hexagonal CsIrTe2 [P63/mmc] by optB88-vdW => bulk modulus 48 GPa